DFT results

zinc-blende GaP [F-43m] by DFT-PBE => calculated maximum bandgap in the neighbourhood of the Fermi energy 1.651 eV, calculated energy gap between occupied and unoccupied states 1.651 eV [observed: band gap = 2.26 eV (approximate)]
indium gallium aluminum nitride (In4GaAlN6) [P3m1, trigonal] by PET-OMat-S (machine-learned potential) => C44 57.55 GPa
Sn2GeS2Se4 [Cm, monoclinic], two-dimensional structure, 1 layer by HSE06@PBE (remark: doubtful) => electron affinity (EA) 5.21 eV
Hf5C2N3(110) [I4/mmm, tetragonal], 4.5 Å film by DFT-PBEsol => surface formation energy 1.94 J/m2